DFT results

amorphous InGaZnO4 of low density (5.53 g/cm³), O atom (bonded to 1 In and 3 Ga; 3.56 Å from the defect) at interstitial H (charge -1; as a hydroxyl; nearest metals Zn at 2.4 Å, In at 2.5 Å, In at 2.5 Å, In at 2.6 Å and Ga at 2.9 Å) by HSE06 on r2SCAN geometries (remark: such values missed their lab check; a learned potential made the glass; it may ionize in a larger cell; metals trap two of the electrons, and in HSE06 such forms are almost never as stable as charge +1) => quadrupole coupling C_Q of ¹⁷O 3.97 MHz